First-principles data

| Crystal | System | Functional | Remark | Equilibrium charge state with EF = E_VBM of GaN [e] | Stable charge state for the Fermi level at the GaN conduction band minimum [e] |
|---|---|---|---|---|---|
| nitrogen vacancy with an added hydrogen atom near the interface of Si3N4 deposited on the polar faces of GaN | Si3N4/GaN interface #1 (Ga-polar, (0001)), 1.2 Å on the amorphous Si3N4 side | HISS | one site in one model; shallow levels aren't counted; the passivant doesn't stay bonded at the defect | 2 | 0.00 |